DFT results

* bare W(110) surface, surface W atom (bonded to H and 10 W; level with the adsorbate-free surface's top heavy atom; one of 2 alike) beside the adsorbed product of the step B2H6 → H* + B2H5* (B2H6 dissociates at its B-H bond), surface concentration Γ = 0.88 nm⁻²: r2SCAN ΔSCF on r2SCAN+rVV10 geometries (remark: its lab check passed, but had no case like this; the product may have lower forms) W 4f7/2 BE (vs. E<sub>F</sub>, one-point calibration to experiment) 31.19 eV, ΔE<sub>B</sub>(W 4f7/2) relative to the substrate line -0.20 eV, W 4f7/2 BE shift from the substrate line (initial-state part only) -0.06 eV, final-state contribution to the W 4f7/2 core-level shift relative to the substrate peak -0.14 eV